DFT results

With MACE-MPA-0 (machine-learned potential), we obtain for MgCd2Zn3Se6 (P3m1) a Hill shear modulus of 17.93 GPa, an E_VRH of 47.76 GPa, an elastic stiffness c11 of 76.31 GPa, an elastic stiffness c12 of 34.08 GPa, an elastic stiffness c13 of 29.23 GPa and an elastic stiffness c33 of 87.41 GPa.
With SevenNet-0 (machine-learned potential), we obtain for monoclinic Mo2VTa (C2/m, no. 12) a Hill shear modulus of 42.96 GPa, an E_VRH of 121.1 GPa, a Poisson's ratio (Voigt–Reuss–Hill average) of 0.409, an aggregate compressional wave velocity VP of 5.037 km/s, a transverse elastic wave velocity in the polycrystal of 1.978 km/s and a θD from elastic constants of 264.8 K.
Calculations on cubic Al4NbSc (F-43m, no. 216) with HSE06 hybrid DFT yield a Hill shear modulus of 102.7 GPa, an E_VRH of 240.5 GPa, an elastic stiffness c11 of 267.1 GPa, an elastic stiffness c12 of 49.03 GPa, an elastic stiffness c44 of 98.72 GPa and a Poisson's ratio (Voigt–Reuss–Hill average) of 0.171.
With DFT (PBEsol), we obtain for orthorhombic gallium orthoarsenate (GaAsO4) (C222_1, no. 20) a Hill shear modulus of 19.01 GPa, an E_VRH of 41.05 GPa, a Poisson's ratio (Voigt–Reuss–Hill average) of 0.080, an aggregate compressional wave velocity VP of 3.292 km/s and a transverse elastic wave velocity in the polycrystal of 2.225 km/s.
With PET-OMAD-S (machine-learned potential), we obtain for orthorhombic Ti2VHfN4 (Cmmm, no. 65) a Hill shear modulus of 155.6 GPa, an E_VRH of 389.2 GPa, a Poisson's ratio (Voigt–Reuss–Hill average) of 0.251, an aggregate compressional wave velocity VP of 7.539 km/s, a transverse elastic wave velocity in the polycrystal of 4.347 km/s and a θD from elastic constants of 675.9 K.
With EAM (force field), we obtain for CoCu (Amm2) a Hill shear modulus of 61.40 GPa, an E_VRH of 160.8 GPa, a Poisson's ratio (Voigt–Reuss–Hill average) of 0.310, an aggregate compressional wave velocity VP of 5.012 km/s, a transverse elastic wave velocity in the polycrystal of 2.631 km/s and a θD from elastic constants of 388.5 K.
Calculations on orthorhombic AlCuTi (Imma, no. 74) with EAM (force field) yield a Hill shear modulus of 29.92 GPa, an E_VRH of 80.91 GPa, a Poisson's ratio (Voigt–Reuss–Hill average) of 0.352, an aggregate compressional wave velocity VP of 5.098 km/s, a transverse elastic wave velocity in the polycrystal of 2.437 km/s and a θD from elastic constants of 329.4 K.
With PET-MAD-S 1.6 (machine-learned potential), we obtain for Nb3Mo (Fm-3m) a Hill shear modulus of 29.69 GPa, an E_VRH of 82.60 GPa, an elastic stiffness c11 of 180.3 GPa, an elastic stiffness c12 of 99.15 GPa, an elastic stiffness c44 of 24.04 GPa and a Poisson's ratio (Voigt–Reuss–Hill average) of 0.391.
Calculations on tetragonal Rh3TiHf2 (P4/mmm, no. 123) with PET-OMat-S (machine-learned potential) yield a Hill shear modulus of 41.77 GPa, an E_VRH of 116.2 GPa, an elastic stiffness c11 of 213.6 GPa, an elastic stiffness c12 of 156.2 GPa, an elastic stiffness c13 of 156.8 GPa and an elastic stiffness c33 of 246.5 GPa.
With PET-OMAD-S (machine-learned potential), we obtain for MgY2O4 (Imma) a Hill shear modulus of 36.93 GPa, an E_VRH of 101.2 GPa, a Poisson's ratio (Voigt–Reuss–Hill average) of 0.370, an aggregate compressional wave velocity VP of 6.248 km/s, a transverse elastic wave velocity in the polycrystal of 2.841 km/s and a θD from elastic constants of 397.6 K.
Calculations on Pb2GeSi7 (Imm2) with PET-OMat-S (machine-learned potential) yield a Hill shear modulus of 33.44 GPa, an E_VRH of 84.97 GPa, a Poisson's ratio (Voigt–Reuss–Hill average) of 0.271, an aggregate compressional wave velocity VP of 4.774 km/s, a transverse elastic wave velocity in the polycrystal of 2.677 km/s and a θD from elastic constants of 306.1 K.
Calculations on orthorhombic Ni4Y2Si2AsP (Amm2, no. 38) with PET-OMat-S (machine-learned potential) yield a Hill shear modulus of 66.96 GPa, an E_VRH of 172.3 GPa, a maximum phonon frequency at Γ (simulation cell) of 393.5 1/cm, an energy of mixing ΔE_mix (reference states: YNi2SiP and YNi2SiAs, both in space group I4mm) of -0.004 meV atom⁻¹, a Poisson's ratio (Voigt–Reuss–Hill average) of 0.286 and an aggregate compressional wave velocity VP of 5.921 km/s.
With DFT-LDA, we obtain for tetragonal Hg2CdSeTe2 (I-4m2, no. 119) a Hill shear modulus of 14.29 GPa, an E_VRH of 39.05 GPa, an elastic stiffness c11 of 74.37 GPa, an elastic stiffness c12 of 30.64 GPa, an elastic stiffness c13 of 43.03 GPa and an elastic stiffness c33 of 58.02 GPa.
With DFT (PBEsol), we obtain for tetragonal RbCsH2Cl4 (I422, no. 97) a Hill shear modulus of 5.89 GPa, an E_VRH of 15.40 GPa, an elastic stiffness c11 of 20.76 GPa, an elastic stiffness c12 of 12.60 GPa and an elastic stiffness c13 of 8.62 GPa.
Calculations on hexagonal ZrCaB4 (P6/mmm, no. 191) with PET-OMat-S (machine-learned potential) yield a Hill shear modulus of 146.1 GPa, an E_VRH of 338.8 GPa, an elastic stiffness c11 of 409.4 GPa, an elastic stiffness c12 of 27.82 GPa, an elastic stiffness c13 of 78.18 GPa and an elastic stiffness c33 of 310.3 GPa.
With PET-OMat-S (machine-learned potential), we obtain for TaCr7 (I4/mmm) a Hill shear modulus of 97.69 GPa, an E_VRH of 254.1 GPa, an elastic stiffness c11 of 333.7 GPa, an elastic stiffness c12 of 180.3 GPa, an elastic stiffness c13 of 125.7 GPa and an elastic stiffness c33 of 382.2 GPa.
Calculations on Cd3Hg2SeTe4 (I-4m2) with DFT-LDA yield a Hill shear modulus of 13.46 GPa, an E_VRH of 37.32 GPa, an elastic stiffness c11 of 81.26 GPa, an elastic stiffness c12 of 36.70 GPa and an elastic stiffness c13 of 49.21 GPa.
With PET-OMAD-S (machine-learned potential), we obtain for trigonal Al2MoNb3C2 (P3m1, no. 156) a Hill shear modulus of 110.9 GPa, an E_VRH of 272.6 GPa, an elastic stiffness c11 of 294.4 GPa, an elastic stiffness c12 of 84.36 GPa, an elastic stiffness c13 of 113.2 GPa and an elastic stiffness c33 of 297.3 GPa.
With rVV10, we obtain for monoclinic Ga2In2SSe3 (Cm, no. 8) a Hill shear modulus of 15.90 GPa, an E_VRH of 40.50 GPa and a Poisson's ratio (Voigt–Reuss–Hill average) of 0.274.
Calculations on tetragonal Mo2GeSi3 (P4/nmm, no. 129) with PET-OMAD-S (machine-learned potential) yield a Hill shear modulus of 150.2 GPa, an E_VRH of 358.3 GPa, an elastic stiffness c11 of 402.3 GPa, an elastic stiffness c12 of 64.67 GPa, an elastic stiffness c13 of 93.80 GPa and an elastic stiffness c33 of 445.0 GPa.
Calculations on tetragonal Co2VTiAs2 (P-4m2, no. 115) with PET-OMat-S (machine-learned potential) yield a Hill shear modulus of 78.53 GPa, an E_VRH of 199.7 GPa, an elastic stiffness c11 of 254.8 GPa, an elastic stiffness c12 of 85.93 GPa, an elastic stiffness c13 of 96.63 GPa and an elastic stiffness c33 of 241.7 GPa.
Calculations on tetragonal Cd2GeSiSb4 (I-4, no. 82) with DFT (PBEsol) yield a Hill shear modulus of 22.78 GPa, an E_VRH of 59.17 GPa, an elastic stiffness c11 of 70.86 GPa, an elastic stiffness c12 of 38.36 GPa, an elastic stiffness c13 of 39.26 GPa and an elastic stiffness c33 of 65.51 GPa.
Calculations on cubic LuNaCs2I6 (Fm-3m, no. 225) with DFT (PBEsol) yield a Hill shear modulus of 7.27 GPa, an E_VRH of 18.67 GPa, an elastic stiffness c11 of 29.98 GPa, an elastic stiffness c12 of 6.67 GPa and an elastic stiffness c44 of 5.25 GPa.
Calculations on hexagonal Nb4SeS3 (P-6m2, no. 187) with PET-OMAD-S (machine-learned potential) yield a Hill shear modulus of 72.85 GPa, an E_VRH of 190.4 GPa, an elastic stiffness c11 of 217.2 GPa, an elastic stiffness c12 of 114.4 GPa, an elastic stiffness c13 of 138.5 GPa and an elastic stiffness c33 of 286.2 GPa.
Calculations on tetragonal Ga2Ru2LaB (P4/mmm, no. 123) with SevenNet-l3i5 (machine-learned potential) yield a Hill shear modulus of 50.45 GPa, an E_VRH of 133.1 GPa, an elastic stiffness c11 of 252.1 GPa, an elastic stiffness c12 of 98.08 GPa, an elastic stiffness c13 of 67.96 GPa and an elastic stiffness c33 of 166.1 GPa.
With PET-OMat-S+D3(BJ) (machine-learned potential), we obtain for B5PAs3Sb (R3m) a Hill shear modulus of 114.3 GPa, an E_VRH of 265.3 GPa, an elastic stiffness c11 of 289.6 GPa, an elastic stiffness c12 of 54.39 GPa, an elastic stiffness c13 of 41.54 GPa and an elastic stiffness c33 of 319.2 GPa.
Calculations on orthorhombic Pb2RbCsI6 (Pmn2_1, no. 31) with MACE-MPA-0 (machine-learned potential) yield a Hill shear modulus of 4.82 GPa, an E_VRH of 12.53 GPa, a maximum phonon frequency at Γ (simulation cell) of 127.0 1/cm, an energy of mixing ΔE_mix (reference states: CsPbI3 and RbPbI3, both in space group Pnma) of -0.166 meV atom⁻¹, a Poisson's ratio (Voigt–Reuss–Hill average) of 0.299 and an aggregate compressional wave velocity VP of 1.857 km/s.
Calculations on orthorhombic CdBePo2 (Pmn2_1, no. 31) with DFT (PBEsol) yield a Hill shear modulus of 18.33 GPa, an E_VRH of 47.93 GPa, a Poisson's ratio (Voigt–Reuss–Hill average) of 0.307, an aggregate compressional wave velocity VP of 2.987 km/s and a transverse elastic wave velocity in the polycrystal of 1.575 km/s.
With EAM (force field), we obtain for PtAu2Cu4 (I4/mmm) (remark: doubtful: it relaxed to a cell whose proportions differ from the given one's by over 8%) a Hill shear modulus of 30.02 GPa, an E_VRH of 82.69 GPa, an elastic stiffness c11 of 178.2 GPa, an elastic stiffness c12 of 62.04 GPa, an elastic stiffness c13 of 97.86 GPa and an elastic stiffness c33 of 138.6 GPa.
With DFT (PBEsol), we obtain for monoclinic InHgCuTe3 (Cm, no. 8) a Hill shear modulus of 18.05 GPa, an E_VRH of 48.06 GPa, a Poisson's ratio (Voigt–Reuss–Hill average) of 0.331, an aggregate compressional wave velocity VP of 3.248 km/s, a transverse elastic wave velocity in the polycrystal of 1.633 km/s and a θD from elastic constants of 173.3 K.
Calculations on tetragonal VW2HfC4 (P4/mmm, no. 123) with PET-MAD-S 1.6 (machine-learned potential) yield a Hill shear modulus of 143.7 GPa, an E_VRH of 370.6 GPa, an elastic stiffness c11 of 628.8 GPa, an elastic stiffness c12 of 123.7 GPa, an elastic stiffness c13 of 117.6 GPa and an elastic stiffness c33 of 661.3 GPa.
Calculations on cubic CuInYMg (F-43m, no. 216) with PET-OMat-S (machine-learned potential) yield a Hill shear modulus of 24.41 GPa, an E_VRH of 64.70 GPa, an elastic stiffness c11 of 81.36 GPa, an elastic stiffness c12 of 51.83 GPa, an elastic stiffness c44 of 34.19 GPa and a Poisson's ratio (Voigt–Reuss–Hill average) of 0.325.